{"compound": "hexagonal ZrCoSn", "space_group": "P-62m, hexagonal", "system": "119Sn Mössbauer parameters", "method": "DFT (r2SCAN)", "Sn isomer shift relative to CaSnO3 or SnO2 [mm/s]": 1.51, "Sn quadrupole splitting [mm/s]": 0.37, "V_zz(Sn) [×10²¹ V/m²]": -4.45, "asymmetry parameter of the electric field gradient at Sn": 0.10}
{"compound": "rhombohedral Tl2HgSn3Cl8", "space_group": "R3m, rhombohedral", "system": "119Sn Mössbauer parameters", "method": "r2SCAN+rVV10", "Sn isomer shift relative to CaSnO3 or SnO2 [mm/s]": 4.24, "Sn quadrupole splitting [mm/s]": 0.50, "V_zz(Sn) [×10²¹ V/m²]": -5.68, "asymmetry parameter of the electric field gradient at Sn": 0.62}
{"compound": "tetragonal CaMg4Sn2", "space_group": "P4_2/mnm, tetragonal", "system": "119Sn Mössbauer parameters", "method": "DFT (r2SCAN)", "Sn isomer shift relative to CaSnO3 or SnO2 [mm/s]": 1.90, "Sn quadrupole splitting [mm/s]": -0.63, "V_zz(Sn) [×10²¹ V/m²]": 7.23, "asymmetry parameter of the electric field gradient at Sn": 0.53}
{"compound": "cubic CaCo4Sn12", "space_group": "Im-3, cubic", "system": "119Sn Mössbauer parameters", "method": "DFT (r2SCAN)", "Sn isomer shift relative to CaSnO3 or SnO2 [mm/s]": 2.27, "Sn quadrupole splitting [mm/s]": 1.83, "V_zz(Sn) [×10²¹ V/m²]": -21.7}
{"compound": "K4SnO3", "space_group": "Pbca", "system": "119Sn Mössbauer spectrum", "method": "DFT (r2SCAN)", "Sn isomer shift relative to CaSnO3 or SnO2 [mm/s]": 1.75, "Sn quadrupole splitting [mm/s]": 1.38, "V_zz(Sn) [×10²¹ V/m²]": -16.6, "asymmetry parameter of the electric field gradient at Sn": 0.04}
{"compound": "rhombohedral In6Ga8Sn", "space_group": "R-3, rhombohedral", "system": "119Sn Mössbauer parameters", "method": "DFT (r2SCAN)", "Sn isomer shift relative to CaSnO3 or SnO2 [mm/s]": 2.59, "Sn quadrupole splitting [mm/s]": 0.56, "V_zz(Sn) [×10²¹ V/m²]": -6.74, "asymmetry parameter of the electric field gradient at Sn": 0.00}
{"compound": "rhombohedral Sn2Ge4Te7", "space_group": "R-3m, rhombohedral", "system": "119Sn Mössbauer parameters", "method": "r2SCAN+rVV10", "Sn isomer shift relative to CaSnO3 or SnO2 [mm/s]": 2.88}
{"compound": "monoclinic SnBi", "space_group": "C2/m, monoclinic", "system": "119Sn Mössbauer parameters", "method": "r2SCAN+rVV10", "Sn isomer shift relative to CaSnO3 or SnO2 [mm/s]": 2.63, "Sn quadrupole splitting [mm/s]": -0.19, "V_zz(Sn) [×10²¹ V/m²]": 2.22, "asymmetry parameter of the electric field gradient at Sn": 0.56}
{"compound": "AuSnSe4", "space_group": "C2/m", "system": "119Sn Mössbauer spectrum", "method": "r2SCAN+rVV10", "Sn isomer shift relative to CaSnO3 or SnO2 [mm/s]": 1.58, "Sn quadrupole splitting [mm/s]": -0.34, "V_zz(Sn) [×10²¹ V/m²]": 4.14, "asymmetry parameter of the electric field gradient at Sn": 0.05}
{"compound": "SnICl", "space_group": "Pnma", "system": "119Sn Mössbauer spectrum", "method": "r2SCAN+rVV10", "Sn isomer shift relative to CaSnO3 or SnO2 [mm/s]": 3.90, "Sn quadrupole splitting [mm/s]": 0.64, "V_zz(Sn) [×10²¹ V/m²]": -7.29, "asymmetry parameter of the electric field gradient at Sn": 0.64}
{"compound": "V12Al3Sn", "space_group": "Pmmm", "system": "119Sn Mössbauer spectrum", "method": "DFT (r2SCAN)", "Sn isomer shift relative to CaSnO3 or SnO2 [mm/s]": 1.49, "Sn quadrupole splitting [mm/s]": -0.19, "V_zz(Sn) [×10²¹ V/m²]": 2.21, "asymmetry parameter of the electric field gradient at Sn": 0.37}
{"compound": "orthorhombic Li2Sn", "space_group": "Cmcm, orthorhombic", "system": "119Sn Mössbauer parameters", "method": "DFT (r2SCAN)", "Sn isomer shift relative to CaSnO3 or SnO2 [mm/s]": 2.07, "Sn quadrupole splitting [mm/s]": 2.00, "V_zz(Sn) [×10²¹ V/m²]": -23.9, "asymmetry parameter of the electric field gradient at Sn": 0.25}
{"compound": "orthorhombic BaNi5Sn2", "space_group": "Immm, orthorhombic", "system": "119Sn Mössbauer parameters", "method": "DFT (r2SCAN)", "Sn isomer shift relative to CaSnO3 or SnO2 [mm/s]": 1.78, "Sn quadrupole splitting [mm/s]": 1.19, "V_zz(Sn) [×10²¹ V/m²]": -14.0, "asymmetry parameter of the electric field gradient at Sn": 0.41}
{"compound": "rhombohedral Sc2Pd4CuSn", "space_group": "R-3m, rhombohedral", "system": "119Sn Mössbauer parameters", "method": "DFT (r2SCAN)", "Sn isomer shift relative to CaSnO3 or SnO2 [mm/s]": 1.44, "Sn quadrupole splitting [mm/s]": 0.04, "V_zz(Sn) [×10²¹ V/m²]": -0.45, "asymmetry parameter of the electric field gradient at Sn": 0.00}
{"compound": "Mn3Sn2Ge", "space_group": "P6/mmm", "system": "119Sn Mössbauer spectrum", "method": "DFT (r2SCAN)", "Sn isomer shift relative to CaSnO3 or SnO2 [mm/s]": 1.80, "Sn quadrupole splitting [mm/s]": 1.91, "V_zz(Sn) [×10²¹ V/m²]": -23.1, "asymmetry parameter of the electric field gradient at Sn": 0.00}
{"compound": "La2Ir4Ga3Sn", "space_group": "P-4m2", "system": "119Sn Mössbauer spectrum", "method": "DFT (r2SCAN)", "Sn isomer shift relative to CaSnO3 or SnO2 [mm/s]": 1.60, "Sn quadrupole splitting [mm/s]": 0.47, "V_zz(Sn) [×10²¹ V/m²]": -5.63, "asymmetry parameter of the electric field gradient at Sn": 0.00}
{"compound": "Au8Al2Sn", "space_group": "C2/m", "system": "119Sn Mössbauer spectrum", "method": "DFT (r2SCAN)", "Sn isomer shift relative to CaSnO3 or SnO2 [mm/s]": 2.34, "Sn quadrupole splitting [mm/s]": 0.66, "V_zz(Sn) [×10²¹ V/m²]": -7.32, "asymmetry parameter of the electric field gradient at Sn": 0.70}
{"compound": "orthorhombic Mg6AlSn", "space_group": "Amm2, orthorhombic", "system": "119Sn Mössbauer parameters", "method": "DFT (r2SCAN)", "Sn isomer shift relative to CaSnO3 or SnO2 [mm/s]": 2.22, "Sn quadrupole splitting [mm/s]": -0.32, "V_zz(Sn) [×10²¹ V/m²]": 3.44, "asymmetry parameter of the electric field gradient at Sn": 0.82}
{"compound": "tetragonal BaAu3Sn", "space_group": "P4/nmm, tetragonal", "system": "119Sn Mössbauer parameters", "method": "DFT (r2SCAN)", "Sn isomer shift relative to CaSnO3 or SnO2 [mm/s]": 1.76, "Sn quadrupole splitting [mm/s]": -0.40, "V_zz(Sn) [×10²¹ V/m²]": 4.86, "asymmetry parameter of the electric field gradient at Sn": 0.00}
{"compound": "tetragonal SnBi2Te", "space_group": "P4/nmm, tetragonal", "system": "119Sn Mössbauer parameters", "method": "r2SCAN+rVV10", "Sn isomer shift relative to CaSnO3 or SnO2 [mm/s]": 3.39, "Sn quadrupole splitting [mm/s]": 0.50, "V_zz(Sn) [×10²¹ V/m²]": -5.99, "asymmetry parameter of the electric field gradient at Sn": 0.01}
{"compound": "Ca2AuSn", "space_group": "P4/mmm", "system": "119Sn Mössbauer spectrum", "method": "DFT (r2SCAN)", "Sn isomer shift relative to CaSnO3 or SnO2 [mm/s]": 2.22, "Sn quadrupole splitting [mm/s]": 1.71, "V_zz(Sn) [×10²¹ V/m²]": -20.6, "asymmetry parameter of the electric field gradient at Sn": 0.00}
{"compound": "monoclinic Hg3SnTe2F6", "space_group": "C2/m, monoclinic", "system": "119Sn Mössbauer parameters", "method": "r2SCAN+rVV10", "Sn isomer shift relative to CaSnO3 or SnO2 [mm/s]": -0.22, "Sn quadrupole splitting [mm/s]": -0.31, "V_zz(Sn) [×10²¹ V/m²]": 3.72, "asymmetry parameter of the electric field gradient at Sn": 0.04}
{"compound": "ZnSnAs2", "space_group": "P-4m2", "system": "119Sn Mössbauer spectrum", "method": "r2SCAN+rVV10", "Sn isomer shift relative to CaSnO3 or SnO2 [mm/s]": 1.81, "Sn quadrupole splitting [mm/s]": 0.08, "V_zz(Sn) [×10²¹ V/m²]": -0.93, "asymmetry parameter of the electric field gradient at Sn": 0.00}
{"compound": "La2Cu4Ga3Sn", "space_group": "P-4m2", "system": "119Sn Mössbauer spectrum", "method": "DFT (r2SCAN)", "Sn isomer shift relative to CaSnO3 or SnO2 [mm/s]": 1.78, "Sn quadrupole splitting [mm/s]": 1.31, "V_zz(Sn) [×10²¹ V/m²]": -15.8, "asymmetry parameter of the electric field gradient at Sn": 0.00}